Computed values

Compound	Space group	Case	Method	Remark	Enthalpy relative to the R-3c phase [meV per atom]
LiNbO3	C2/m	at 12 GPa	GGA-PBE	doubtful: it includes the strain energy of another functional's geometry	81.46
CuBiS3	#161	at a pressure of 6 GPa	PET-OMAD-S (machine-learned potential)	-	-209.9
cubic perovskite YAlO3	Pm-3m	at 2 GPa	WC	-	103.4
Y2O3	#160	at a pressure of 2 GPa	SevenNet-0 (machine-learned potential)	-	77.93